Relaxed structures from a DFT study of C on Si's site next to Mg on Si's site in Si3N4 (P63/m)

They can include metastable forms and reference structures, such as a clean host or a free molecule. Learned potentials proposed many of the starting structures, and made any amorphous part.

A periodic cell (CMgN96Si70, charge -2), relaxed in DD-r2SCAN (24.8% exact exchange):
168
Lattice="0 -13.1054 0 11.3496 -6.5527 0 -3.7832 6.5527 11.5686" pbc="T T T"
N 8.579 -15.262 0.732
Si 5.366 -14.596 0.734
Si 9.99 -14.268 0.714
N 5.154 -12.887 0.735
N 8.949 -11.274 0.725
N 1.377 -11.141 0.725
Si -0.209 -10.455 0.718
Si 7.405 -10.459 0.733
N 7.746 -8.861 0.69
N 0.006 -8.752 0.717
N 4.683 -8.771 0.723
Si 1.594 -8.078 0.722
Si 9.188 -8.096 0.73
N 1.419 -6.355 0.729
N 8.936 -6.355 0.732
Si 3.592 -3.904 0.738
N 1.053 -2.202 0.721
N 3.794 -2.188 0.73
Si 2.415 -1.153 0.725
N 5.165 -4.614 0.765
Mg 6.256 -7.653 0.881
N 10.328 -17.491 2.166
Si 7.767 -15.781 2.168
N 6.202 -15.05 2.175
N 9.993 -13.351 2.173
N 2.369 -13.293 2.161
Si 5.173 -11.926 2.181
Si 2.215 -11.57 2.177
Si 9.777 -11.637 2.174
N 6.573 -10.96 2.17
Si 3.994 -9.163 2.151
N 2.383 -8.518 2.199
N 10.073 -8.443 2.175
Si 1.38 -5.407 2.177
Si 8.936 -5.42 2.177
N 0.009 -4.379 2.173
N 2.775 -4.384 2.188
N 7.546 -4.389 2.186
Si 0.228 -2.665 2.175
N 3.793 -10.891 2.251
Si 5.935 -5.008 2.276
N 5.832 -6.689 2.605
N 8.572 -15.292 3.62
Si 5.364 -14.601 3.621
Si 9.968 -14.272 3.623
N 5.177 -12.891 3.621
N 8.934 -11.241 3.607
N 1.361 -11.141 3.62
Si -0.219 -10.455 3.617
Si 7.395 -10.384 3.595
N -0.012 -8.751 3.64
N 7.653 -8.783 3.626
Si 1.562 -8.065 3.63
Si 9.117 -8.089 3.603
N 1.402 -6.348 3.63
N 8.981 -6.34 3.618
Si 3.532 -3.825 3.638
N 1.048 -2.19 3.626
N 3.766 -2.133 3.616
Si 2.392 -1.116 3.615
N 4.781 -8.503 3.668
C 5.55 -7.334 3.708
N 5.138 -4.407 3.675
N 3.79 -10.887 5.047
N 6.552 -10.933 5.047
N 5.881 -6.776 4.965
Si 5.17 -11.936 5.055
Si 2.202 -11.572 5.065
Si 3.983 -9.182 5.083
N 2.396 -8.509 5.08
N -1.398 -6.775 5.072
Si 1.363 -5.397 5.072
Si 8.936 -5.416 5.05
Si -1.593 -5.054 5.05
Si 5.936 -5.002 5.06
N -0.009 -4.37 5.066
N 2.754 -4.375 5.079
N 7.543 -4.393 5.074
Si 0.208 -2.657 5.066
Si 7.762 -2.676 5.066
N -1.331 -1.92 5.069
N 6.202 -1.942 5.069
N 2.367 -0.182 5.063
N -1.024 2.166 5.07
Si 6.147 -7.723 6.443
N 8.576 -15.288 6.506
N 5.172 -12.887 6.503
N 1.37 -11.128 6.51
N 8.926 -11.138 6.499
Si -0.213 -10.446 6.513
Si 7.347 -10.428 6.478
N -0.008 -8.738 6.526
N 4.774 -8.737 6.53
N 7.546 -8.713 6.488
Si 1.571 -8.059 6.524
Si 9.145 -8.063 6.485
Si -1.384 -7.709 6.513
N 1.396 -6.343 6.518
N 8.939 -6.344 6.505
N 5.141 -4.576 6.524
Si 3.559 -3.876 6.525
N 1.025 -2.18 6.511
N 3.781 -2.172 6.495
Si 5.363 -1.496 6.512
Si 2.399 -1.14 6.506
N 6.547 -10.93 7.937
N 6.151 -6.761 7.899
Si -1.592 -5.033 7.945
N -0.009 -4.365 7.947
N -1.378 -1.959 7.94
N 2.358 -0.204 7.932
Si 5.155 -11.951 7.954
N 3.773 -10.925 7.96
Si 3.974 -9.223 7.971
N 2.408 -8.503 7.964
N -1.418 -6.755 7.95
Si 1.368 -5.394 7.965
Si 5.975 -5.043 7.957
N 2.769 -4.387 7.968
N 7.558 -4.37 7.956
Si 0.211 -2.652 7.962
Si 7.769 -2.663 7.956
N 6.202 -1.945 7.952
Si -2.418 1.148 7.953
Si 2.188 1.505 7.968
N -1.017 2.16 7.957
Si 7.346 -10.455 9.393
N -0.008 -8.722 9.407
N 4.788 -8.703 9.397
N 7.558 -8.748 9.371
Si 1.576 -8.056 9.411
Si -1.382 -7.696 9.399
Si 6.196 -7.708 9.361
N 1.389 -6.345 9.402
N -2.428 -4.603 9.395
N 5.157 -4.602 9.407
Si 3.575 -3.879 9.423
N 1.009 -2.17 9.401
N 3.789 -2.179 9.372
Si -2.209 -1.52 9.388
Si 5.368 -1.503 9.412
Si 2.405 -1.121 9.425
N -2.387 0.202 9.396
N 5.199 0.217 9.395
N 1.374 2.034 9.393
Si -0.21 2.675 9.403
N -2.748 4.364 9.387
N 2.429 -0.113 10.728
N 6.547 -10.951 10.845
N -1.421 -6.764 10.847
N 6.196 -6.785 10.818
Si 5.996 -5.07 10.849
Si -1.584 -5.043 10.841
N -0.012 -4.385 10.819
N 7.578 -4.379 10.842
Si 7.797 -2.669 10.843
N -1.401 -1.979 10.826
N 6.266 -1.914 10.826
Si -2.396 1.142 10.849
Si 2.208 1.509 10.839
Si 5.123 -11.96 10.854
N 3.786 -10.88 10.858
Si 3.992 -9.192 10.853
N 2.417 -8.483 10.856
Si 1.374 -5.391 10.852
N 2.785 -4.418 10.851
Si 0.203 -2.659 10.867
N -0.999 2.158 10.853

A periodic cell (CMgN96Si70, charge -1, net moment 1 μB), relaxed in r2SCAN:
168
Lattice="0 -13.173 0 11.4081 -6.5865 0 -3.8027 6.5865 11.6245" pbc="T T T"
N 8.623 -15.339 0.736
Si 5.393 -14.676 0.736
Si 10.041 -14.344 0.714
N 5.179 -12.957 0.736
N 9.001 -11.318 0.726
N 1.382 -11.198 0.728
Si -0.21 -10.509 0.719
N 0.005 -8.797 0.715
N 4.711 -8.828 0.723
Si 1.6 -8.12 0.723
N 1.429 -6.389 0.731
N 8.981 -6.385 0.734
Si 3.61 -3.923 0.741
N 1.061 -2.212 0.721
N 3.813 -2.199 0.736
Si 2.431 -1.156 0.726
Si 7.443 -10.537 0.758
Si 9.258 -8.116 0.754
N 5.19 -4.636 0.767
N 7.781 -8.897 0.905
Mg 6.25 -7.666 0.879
N 10.381 -17.585 2.175
Si 7.806 -15.856 2.179
N 6.234 -15.126 2.187
N 2.381 -13.362 2.172
N 10.044 -13.419 2.18
Si 5.175 -12.007 2.191
Si 9.845 -11.702 2.178
Si 2.22 -11.631 2.187
N 6.6 -11.051 2.183
Si 4.008 -9.215 2.157
N 2.396 -8.562 2.207
N 10.161 -8.47 2.187
Si 1.397 -5.441 2.187
Si 8.977 -5.435 2.184
N 0.016 -4.402 2.184
N 2.789 -4.405 2.199
N 7.583 -4.408 2.198
Si 0.259 -2.687 2.185
N 3.808 -10.95 2.262
Si 5.961 -5.022 2.287
N 5.847 -6.716 2.613
N 7.717 -8.854 3.529
N 8.615 -15.368 3.639
Si 5.391 -14.683 3.642
Si 10.02 -14.347 3.639
N 5.2 -12.963 3.642
N 8.993 -11.305 3.624
N 1.366 -11.199 3.637
Si -0.22 -10.508 3.634
Si 7.437 -10.526 3.597
Si 1.57 -8.108 3.646
Si 9.234 -8.1 3.605
N 1.413 -6.382 3.649
N 9.015 -6.375 3.635
N 1.059 -2.202 3.648
N 3.785 -2.143 3.639
Si 2.41 -1.118 3.635
N -0.012 -8.797 3.653
N 4.808 -8.55 3.684
C 5.551 -7.357 3.723
N 5.163 -4.422 3.693
Si 3.548 -3.843 3.658
N 5.905 -6.805 4.983
Si 5.188 -12.001 5.077
Si 2.211 -11.63 5.09
N 6.592 -10.986 5.058
N 3.811 -10.943 5.07
Si 3.997 -9.23 5.109
N 2.408 -8.552 5.104
N -1.405 -6.814 5.097
Si 1.376 -5.429 5.098
Si 8.979 -5.435 5.079
Si -1.59 -5.09 5.082
Si 5.965 -5.019 5.083
N -0.007 -4.396 5.088
N 2.768 -4.394 5.107
N 7.581 -4.413 5.097
Si 0.217 -2.68 5.089
Si 7.801 -2.685 5.093
N 6.232 -1.953 5.097
N -1.351 -1.946 5.081
N 2.381 -0.18 5.089
N -1.03 2.175 5.092
N 7.584 -8.755 6.429
N 8.617 -15.364 6.542
N 5.208 -12.95 6.532
N 1.377 -11.187 6.542
N 8.974 -11.196 6.528
Si -0.213 -10.501 6.544
Si 7.389 -10.487 6.507
Si 9.193 -8.096 6.514
Si -1.391 -7.752 6.548
Si 6.163 -7.756 6.467
N 8.988 -6.375 6.534
N 1.02 -2.182 6.539
N 3.798 -2.18 6.543
Si 5.389 -1.503 6.546
Si 2.408 -1.143 6.538
N -0.009 -8.784 6.556
N 4.797 -8.785 6.56
Si 1.578 -8.1 6.557
N 1.407 -6.375 6.553
N 5.165 -4.599 6.555
Si 3.577 -3.893 6.56
N 6.187 -6.799 7.93
Si 5.182 -12.009 7.99
N 3.794 -10.982 7.999
N 6.581 -10.978 7.968
Si 3.991 -9.271 8.012
N 2.419 -8.546 8.004
N -1.427 -6.789 7.99
Si 1.377 -5.419 8.006
Si -1.599 -5.061 7.986
Si 6.006 -5.07 7.992
N -0.009 -4.386 7.983
N 2.781 -4.4 8.012
N 7.596 -4.393 7.994
Si 0.208 -2.665 7.998
Si 7.804 -2.676 7.997
N -1.393 -1.972 7.97
N 6.225 -1.959 7.998
N 2.373 -0.206 7.973
Si -2.428 1.158 7.993
Si 2.199 1.514 8.007
N -1.023 2.173 7.996
Si 7.385 -10.508 9.434
N 7.596 -8.791 9.392
N 4.812 -8.747 9.442
Si -1.394 -7.735 9.446
Si 6.224 -7.749 9.403
N -2.441 -4.626 9.439
N 1.008 -2.176 9.444
Si -2.222 -1.525 9.43
N -2.398 0.203 9.44
N 5.235 0.22 9.439
N 1.38 2.043 9.439
Si -0.21 2.691 9.448
N -2.778 4.396 9.439
N -0.011 -8.764 9.453
Si 1.583 -8.095 9.457
N 1.409 -6.372 9.453
N 5.18 -4.632 9.451
Si 3.596 -3.902 9.472
N 3.806 -2.189 9.48
Si 5.394 -1.506 9.462
Si 2.408 -1.123 9.473
N 2.45 -0.111 10.782
Si 5.151 -12.014 10.901
N 6.581 -11.006 10.894
N 3.807 -10.935 10.911
Si 4.012 -9.237 10.905
N 2.429 -8.528 10.909
N -1.429 -6.796 10.899
N 6.226 -6.821 10.868
Si 1.381 -5.415 10.909
Si -1.593 -5.069 10.893
Si 6.029 -5.1 10.895
N -0.012 -4.407 10.869
N 2.803 -4.42 10.921
N 7.616 -4.404 10.896
Si 0.198 -2.674 10.916
Si 7.832 -2.688 10.9
N -1.411 -1.99 10.874
N 6.269 -1.947 10.898
Si -2.406 1.147 10.901
Si 2.22 1.522 10.89
N -1.005 2.171 10.905
